First-principles data

| crystal | symmetry | case | theory | remark | result |
|---|---|---|---|---|---|
| KPO2H2 | C2/c | neutral O vacancy, 24-atom cell, from the pure elements | BLYP | doubtful: it includes the strain energy of another functional's geometry | formation enthalpy 3.87 eV |
| ScTaO4 | P2/m | sheet, 2 layers | HISS+SOC | - | computed bandgap 5.89 eV |
| Ti₂NiAl(1 0 0) | I4/mmm | 10.3 Å film | PBEsol | - | N(E) within ~0.2 eV of EF 1.069 states/eV per atom |
| BaAgSbSe₃(0 1 0) | P2₁/m | 6.3 Å film | MACE-MPA-0 (machine-learned potential) | - | surface energy per unit area 0.41 J m⁻² |